First-principles data

rutile magnesium fluoride, point defect W<sub>i</sub>
functional: HSE06 hybrid DFT
d<sub>min</sub>(W–F), q = -1: 2.27 Å
d<sub>min</sub>(W–F), q = -2: 2.29 Å